DFT results

compound & space group & system & method & result \\
\hline
Bi$_{4}$PdRh & P2/m, no. 10 & - & HSE & mean density of states in a window of roughly ±0.4 eV centred on E$_{F}$ 0.236 states/eV per atom; Γ-point frequency of the computational cell's topmost phonon branch 127.0 cm⁻¹ \\
In3AlAs3Sb & Pmm2 & at 0.5 GPa & DFT-LDA & calculated VBM–CBM gap 0.0 eV \\